DFT results

According to DD-RSH-CAM, SnPb3F4Br4 (space group Cm) has a theoretical band gap of 4.0 eV. At the PBEsol level, ordered Hf0.5Zr0.5VSi (space group I4mm) shows an energy of formation of -0.8 eV/atom.